First-principles data

Within PBE0-D3(BJ)//ωB97X-D3(BJ), the product complex of the gas-phase ligand exchange Ir(acac)(CO)2 + AlCl3 → IrCl(CO)2 + Al(acac)Cl2 (singlet; acac: acetylacetonate) (remark: not checked against measurements) is found to have a ΔH_298 with respect to the isolated reactants of -168.1 kJ/mol. Within rev-vdW-DF2, the isomerization of adsorbed cyclo[SiSiSi] to adsorbed open-chain SiSiSi on the (0001) surface of ruthenium (remark: this method missed its lab check; an adsorbate's atoms are at most weakly bonded to each other) is found to have an intrinsic activation energy of the surface step, from the adsorbed reactant of 0.37 eV. Within DFT (r2SCAN), LiRhAl2 (Fm-3m, no. 225) (remark: not checked against measurements) is found to have a product of bulk resistivity and electron mean free path, ρ₀λ, for constant mean free path of 8.37 ×10⁻¹⁶ Ω m². Within LAK + Landauer transport, the L12 Al3Sc(111) / MnP-type NiSi(010) junction (listed from the bottom up, strained by up to 1.9%, each crystal's close-packed rows turned from the last one's by 14°) (remark: the same calculation in r2SCAN missed its lab check on sharp joins of pure metals; an idealized interface) is found to have a resistance-area product of 1.85 fΩ m², a 1 − T̄ (T̄ = mean electron transmission probability) of 50.3 % and an area-normalized Landauer conductance of 0.2725 ×10¹⁵ S/m².